First-principles data

Within binary-encounter-Bethe (BEB) theory on Hartree-Fock orbitals with an ωB97M-V threshold, gaseous CCl3Br (name: bromotrichloromethane) (remark: not checked against measurements) is found to have a k_ion (Maxwellian electrons, kBT = 2 eV) of 2.7e-16 m³/s, a k_ion (Maxwellian electrons, kBT = 3 eV) of 2.5e-15 m³/s, a k_ion (Maxwellian electrons, kBT = 5 eV) of 1.8e-14 m³/s and a k_ion (Maxwellian electrons, kBT = 10 eV) of 9.9e-14 m³/s.
Within optB88-vdW//rev-vdW-DF2, the SiH3SiH2* fragmentation step giving SiH3* + SiH2* on an Ru(10-15) slab (remark: the same calculation in rev-vdW-DF2 missed its lab check; an adsorbate has partly split; a lower path, on which other bonds change too, may exist) is found to have an intrinsic activation energy of the surface step, from the adsorbed reactant of 0.28 eV.
F–H bond breaking in HF* to yield F* and H* on Si-terminated IrSi(011) (crystal axes b < a < c) was studied in harmonic transition-state theory on r2SCAN+rVV10//rev-vdW-DF2 (remark: the same calculation in rev-vdW-DF2 missed its lab check on barriers), where its log10 of the rate constant of the forward reaction in s⁻¹ at 200 °C equals 11.3, its log10 of the rate constant of the forward reaction in s⁻¹ at 300 °C equals 11.3, its log10 of the rate constant of the forward reaction in s⁻¹ at 400 °C equals 11.3, its log10 of the reverse rate constant in s⁻¹ at 300 °C, per site at unit coverages equals -4.9 and its log10 of the probability of reaction per surface impingement from the gas at 300 °C equals -0.1.
Within HSE06 on r2SCAN geometries, a Ga atom (bonded to 4 O; 3.62 Å from the defect) at interstitial H (charge -1; as H on metal; nearest metals Zn at 1.6 Å, Zn at 1.7 Å, In at 3.2 Å, In at 3.4 Å and Zn at 3.4 Å) in low-density a-InGaZnO4 model with ρ = 5.53 g·cm⁻³ (remark: such values missed their lab check; a learned potential made the glass; usually not the lowest form at this charge) is found to have a C_Q (e²qQ/h) of ⁷¹Ga of 21.3 MHz.
the gas-phase reaction SiCl3(CH2CH2CH3) + SiH(OSiH3)3 → SiHCl2(CH2CH2CH3) + SiCl(OSiH3)3 (second reactant: a molecular model of a hydride; surface modeled: silica) was studied in ωB97M-V//ωB97X-D3(BJ) (remark: not checked against measurements), where its enthalpy change of the reaction at 298 K equals -5.7 kJ/mol, its Gibbs free energy change for the reaction at 100 °C and 1 bar equals -13.8 kJ/mol, its Gibbs free energy change for the reaction at 200 °C and 1 bar equals -15.4 kJ/mol, its Gibbs free energy change for the reaction at 300 °C and 1 bar equals -16.9 kJ/mol and its Gibbs free energy change for the reaction at 400 °C and 1 bar equals -18.2 kJ/mol.
Within HISS, a Si dangling bond (backed by three Si) with added F near the interface of nitrided SiO2 on Si(001) (1.4 Å into the Si from interface 1) (remark: one site in one model; the site was built around H, so may be tight; a lower structure may be missing; not checked against measurements) is found to have a passivation reaction energy ΔEr (products minus reactants, F2 molecules as the atom reservoir, EF at mid-gap of Si) of -5.05 eV and an energy change on passivation by HF, giving off 1/2 H2, with the Fermi level at the centre of the silicon band gap (negative if energy is released) of -2.01 eV.
The reaction O-H* + Mo(NtBu)2(NMe2)2 → O-Mo(NtBu)(NHtBu)(NMe2)2* (Mo(NtBu)2(NMe2)2 = bis(tert-butylimido)bis(dimethylamido)molybdenum) on a-Al2O3 (7.2 OH/nm²) (2.22 nm² cell) was studied in r2SCAN+rVV10 (remark: not checked against measurements; one patch of a glass that a learned potential made; the product is barely a minimum; the slab has a lower form), where its final-state energy with products adsorbed, relative to reactants at infinite separation equals -1.77 eV.
gaseous ZrCl2(NEt2)⁻ (anion of: dichloro(diethylamido)zirconium) was studied in ωB97M-V//ωB97X-D3(BJ), where its ground-state spin multiplicity (2S + 1) equals 1.